DFT results

## ruthenium (0001) surface with adsorbed BH, 1.02 nm² of surface per periodic cell
rev-vdW-DF2 results
φ (coverage 15.7 nm⁻²): 5.91 eV
average QTAIM (Bader) charge per adsorbate at 15.7 nm⁻²: 0.13 e
φ (coverage 16.7 nm⁻²): 5.77 eV
average QTAIM (Bader) charge per adsorbate at 16.7 nm⁻²: 0.11 e
φ (coverage 17.7 nm⁻²): 5.68 eV
average QTAIM (Bader) charge per adsorbate at 17.7 nm⁻²: 0.10 e

## copper [Fm-3m], free-standing 0.83 nm thick (111) film, 4 monolayers
DFT-r2SCAN results
remark: this method missed its lab check on elements' work functions
electron work function: 4.82 eV

## coherently strained Os on Ag(110), 2 monolayers
r2SCAN+rVV10 results
E_vac − E_F: 5.27 eV
minimum first-layer–substrate Ag distance: 3.06 Å
net Bader charge per atom of the first layer: -0.07 e
absolute Hirshfeld spin moment per atom of the top layer: 0.29 μ_B
d-band center of the top layer relative to the Fermi level: -1.31 eV

## N(CH3)2/NbSi2(10-12) adlayer system with Si termination, 1.53 nm² of surface per periodic cell
rev-vdW-DF2 results
φ (coverage 3.9 nm⁻²): 3.46 eV
average QTAIM (Bader) charge per adsorbate at 3.9 nm⁻²: -0.75 e

## RhSi [Pnma], free-standing 0.31 nm thick (010) film, 2 atomic layers
RPBE on rescaled r2SCAN geometries results
remark: this method missed its lab check on elements' work functions
electron work function: 4.74 eV

## single Fe atom on freestanding graphene with a divacancy whose 4 edge carbons each bind a single H, adsorption geometry, 74-atom sheet under periodic boundary conditions
r2SCAN+rVV10 results
E_vac − E_F on the atom's side: 4.25 eV

## TaN [P-6m2], free-standing 1.3 nm thick (0001) film, 9 atomic layers, both faces Ta-terminated
PBEsol on rescaled r2SCAN geometries results
remark: this method missed its lab check on elements' work functions
electron work function: 5.16 eV

## ruthenium aluminide [Pm-3m], free-standing 0.63 nm thick (110) film, 3 monolayers
DFT-r2SCAN results
remark: this method missed its lab check on elements' work functions
electron work function: 4.77 eV

## PtAl [P213], free-standing 0.55 nm diameter [100] nanowire, Al4Pt4 per period, 8 atoms in total
RPBE on rescaled r2SCAN geometries results
remark: this method missed its lab check on elements' work functions; partly reconstructed from the ideal cut
electron work function: 4.33 eV

## titanium aluminide [P4/mmm], free-standing 0.47 nm diameter [110] nanowire, indices of the four-atom cell, 3 atoms per repeat, as Al2Ti
RPBE on rescaled r2SCAN geometries results
remark: this method missed its lab check on elements' work functions; the relaxation wasn't fully converged
electron work function: 3.78 eV

## nickel disilicide [Fm-3m], free-standing 1.55 nm thick (111) film, atomic layers: 15, termination: Si on Ni (both surfaces), as-cut outer layer spacing: 0.78 Å
RPBE on rescaled r2SCAN geometries results
remark: this method missed its lab check on elements' work functions
electron work function: 4.54 eV

## atomic Zn adlayer on W(110), 1.14 nm² of surface per periodic cell
rev-vdW-DF2 results
φ (coverage 18.4 nm⁻²): 4.37 eV
average QTAIM (Bader) charge per adsorbate at 18.4 nm⁻²: -0.04 e

## coherently strained Ni on Pt(110), 3 monolayers
r2SCAN+rVV10 results
remark: the slab's magnetism may be an artefact; two layers have merged into one denser, buckled layer
E_vac − E_F: 4.88 eV
minimum first-layer–substrate Pt distance: 2.48 Å
net Bader charge per atom of the first layer: 0.25 e
absolute Hirshfeld spin moment per atom of the top layer: 0.94 μ_B
d-band center of the top layer relative to the Fermi level: -1.75 eV

## an adlayer of iPr-amd on Si-terminated CoSi2(111), 1.49 nm² cell, iPr-amd: N,N'-diisopropylacetamidinate
rev-vdW-DF2 results
φ (coverage 0.7 nm⁻²): 3.86 eV
average QTAIM (Bader) charge per adsorbate at 0.7 nm⁻²: -0.81 e
φ (coverage 1.3 nm⁻²): 3.42 eV
average QTAIM (Bader) charge per adsorbate at 1.3 nm⁻²: -0.71 e
φ (coverage 2.0 nm⁻²): 3.42 eV
average QTAIM (Bader) charge per adsorbate at 2.0 nm⁻²: -0.85 e

## single Zn atom on S-deficient freestanding monolayer 1H-TaS2, one S atom removed from the top surface, at its adsorption site for approach from above, sheet supercell of 47 atoms
rev-vdW-DF2 results
E_vac − E_F on the atom's side: 5.70 eV

## an adlayer of atomic C on N/Ti-terminated TiN(100), 1.07 nm² cell
rev-vdW-DF2 results
remark: the surface itself rearranges; at best metastable in rev-vdW-DF2
φ (coverage 7.5 nm⁻²): 5.08 eV
average QTAIM (Bader) charge per adsorbate at 7.5 nm⁻²: -0.33 e

## cobalt aluminide [Pm-3m], free-standing 0.46 nm diameter [110] nanowire, Al3Co3 per period, 6 atoms in total
RPBE on rescaled PBEsol geometries results
remark: this method missed its lab check on elements' work functions; partly reconstructed from the ideal cut
electron work function: 4.01 eV

## ruthenium monosilicide [Pm-3m], free-standing 1.09 nm thick (111) film, atomic layers: 13, termination: Si on both faces
RPBE on rescaled r2SCAN geometries results
remark: this method missed its lab check on elements' work functions
electron work function: 5.00 eV

## molybdenum disilicide [I4/mmm], free-standing 1.13 nm thick (110) film, thickness: 5 atomic layers, adsorbate: O (ordered, top side only), coverage: 5.6 atoms/nm²
PBEsol on rescaled r2SCAN geometries results
remark: this method missed its lab check on elements' work functions
electron work function W, mean of the top and bottom sides: 4.47 eV

## initially bare Al(110), after adsorbing 8.9 Cl per nm², 0.90 nm² cell
rev-vdW-DF2//r2SCAN+rVV10 results
remark: a rebuilt layer, which a real surface needn't reach; r2SCAN+rVV10 missed its lab check on level shifts
φ: 5.39 eV
ΔΦ relative to the unmodified surface: 1.13 eV

## adlayer of MeCp on Si-terminated PtSi(011) (axes b < a < c), 1.58 nm² of surface per periodic cell
rev-vdW-DF2 results
φ (coverage 2.5 nm⁻²): 3.85 eV
average QTAIM (Bader) charge per adsorbate at 2.5 nm⁻²: -1.18 e
φ (coverage 3.2 nm⁻²): 3.83 eV
average QTAIM (Bader) charge per adsorbate at 3.2 nm⁻²: -0.94 e
φ (coverage 5.1 nm⁻²): 3.97 eV
average QTAIM (Bader) charge per adsorbate at 5.1 nm⁻²: -0.61 e

## adlayer of TiCp on Si-terminated C54-TiSi2(111), 1.82 nm² of surface per periodic cell
rev-vdW-DF2 results
φ (coverage 3.9 nm⁻²): 4.04 eV
average QTAIM (Bader) charge per adsorbate at 3.9 nm⁻²: 0.68 e

## atomic fluorine overlayer on the Ni/Si-terminated (010) surface of NiSi (b < a < c setting), 1.16 nm² of surface per periodic cell
rev-vdW-DF2 results
remark: the surface itself rearranges; at best metastable in rev-vdW-DF2; may be far too high, as forms that rebuild the surface were set aside
φ (coverage 13.9 nm⁻²): 6.53 eV
average QTAIM (Bader) charge per adsorbate at 13.9 nm⁻²: -0.84 e
φ (coverage 14.7 nm⁻²): 6.55 eV
average QTAIM (Bader) charge per adsorbate at 14.7 nm⁻²: -0.81 e

## Pt(111) (clean surface), full inhibitor layer of ethanol (bound by EtOH → C2H5O* + ½ H2), inhibitor coverage 4.2 nm⁻² (molecules), 1.67 nm² cell
r2SCAN+rVV10 results
E_vac − E_F: 4.47 eV